Task: estimate the r²SCAN+U result for WVCuO6 [R3].
Answer: magnetic moment 0.00 Bohr magnetons per atom

Task: estimate the DFT-r2SCAN result for ZnCaLiSiC6 [P-3m1].
Answer: magnetic moment 0.00 Bohr magnetons per atom